DFT results

Within HSE06 with independent particles, calcite-type FeBO3 is found to have an Abbe number from the HSE06 band structure of 18.1, a HSE06 high-frequency dielectric constant in the independent-particle approximation of 3.95 and an optical absorption coefficient at 193 nm (HSE06 bands) of 36.40 per μm.
Ba2SrTeO6 (R-3) was studied in HSE06 with independent particles, where its Abbe number from the HSE06 band structure equals 48.9, its HSE06 high-frequency dielectric constant in the independent-particle approximation equals 3.41 and its optical absorption coefficient at 193 nm (HSE06 bands) equals 9.41 per μm.
FePO4-II was studied in HSE06 with independent particles, where its Abbe number from the HSE06 band structure equals 18.0, its HSE06 high-frequency dielectric constant in the independent-particle approximation equals 3.45 and its optical absorption coefficient at 193 nm (HSE06 bands) equals 29.91 per μm.
Within HSE06 with independent particles, Rb2CrO4 (Pnma, No. 62) is found to have an Abbe number from the HSE06 band structure of 22.5, a HSE06 high-frequency dielectric constant in the independent-particle approximation of 3.23 and an optical absorption coefficient at 193 nm (HSE06 bands) of 49.78 per μm.
hetaerolite (ZnMn2O4) was studied in HSE06 with independent particles, where its Abbe number from the HSE06 band structure equals 21.4, its HSE06 high-frequency dielectric constant in the independent-particle approximation equals 4.20 and its optical absorption coefficient at 193 nm (HSE06 bands) equals 63.05 per μm.
MnSnF6 (R-3, No. 148) was studied in HSE06 with independent particles, where its Abbe number from the HSE06 band structure equals 55.6, its HSE06 high-frequency dielectric constant in the independent-particle approximation equals 1.97 and its optical absorption coefficient at 193 nm (HSE06 bands) equals 5.55 per μm.
Within HSE06 with independent particles, Bi2TeO6 (Cmce) is found to have an Abbe number from the HSE06 band structure of 24.4, a HSE06 high-frequency dielectric constant in the independent-particle approximation of 4.85 and an optical absorption coefficient at 248 nm (HSE06 bands) of 18.00 per μm.
TiSn7O16 (Immm, No. 71) was studied in HSE06 with independent particles, where its Abbe number from the HSE06 band structure equals 31.5, its HSE06 high-frequency dielectric constant in the independent-particle approximation equals 3.82 and its optical absorption coefficient at 193 nm (HSE06 bands) equals 32.39 per μm.